Computed values

At the r2SCAN+rVV10 level, amorphous Ge0.44As0.26Te0.1Se0.2 (remark: a learned potential made the glass; its conductivities tend to be high) shows a Cahill-Watson-Pohl minimum thermal conductivity at T = 300 K of 0.39 W m-1 K-1, a high-temperature minimum thermal conductivity (Cahill model) of 0.40 W m-1 K-1, a longitudinal sound velocity vl of 2.99 km s⁻¹ and a transverse elastic wave velocity of 1.67 km s⁻¹.